Within HSE06 with spin–orbit coupling, holes in the valence band of CF-type monocalcium aluminate is found to have a maximum power factor divided by relaxation time at room temperature of 7.5 ×10¹⁰ W/(m K² s), a maximum power factor divided by relaxation time at 600 K of 15 ×10¹⁰ W/(m K² s) and a maximum power factor divided by relaxation time at 900 K of 23 ×10¹⁰ W/(m K² s).